Simulation summary

In the lab, GeS (Pnma) shows a bulk modulus of 40.7 GPa (alpha-SnS type). According to rVV10, orthorhombic GeS has a compression modulus of 30 GPa.
At the MACE-MPA-0 (machine-learned potential) level, CoCuAl2 (P4/mmm) shows a compression modulus of 157 GPa.